Computed values

With RPBE, we obtain for Sr2Pd2GeP in #187 (compare: mixture) a volume in RPBE of 24.55 Å³ per atom and a formation energy in RPBE of -0.816 eV per atom.